According to r2SCAN, ordered Hf0.25Zr0.75P [P-6m2, no. 187] (P-6m2 atomic arrangement with 20% mixed pairs) has a volume per atom of 18 Å^3/atom.
At the HSE06 level, NbTaW4CN5 [Pm, no. 6] shows a near-Fermi-level density of states (DOS, window half-width ≈ 0.4 eV) of 0.303 states/eV per atom.
According to r2SCAN, ZrTaTi6 [Amm2, no. 38] has a computed band gap E_g of 0.0 eV.
At the PET-OMAD-S (machine-learned potential) level, TiTaAl [P6_3/mmc, no. 194] (remark: without LO-TO splitting) shows a highest phonon wavenumber at q = 0 (without LO–TO splitting) of 363 cm-1.